First-principles data

compound	symmetry	theory	result
Ga2PN	P-4m2	PET-OMAD-S (machine-learned potential)	bulk modulus 114 GPa
NaAs3	R-3m	PBEsol	lowest optical phonon at the zone centre (negative if imaginary) -86.55 cm⁻¹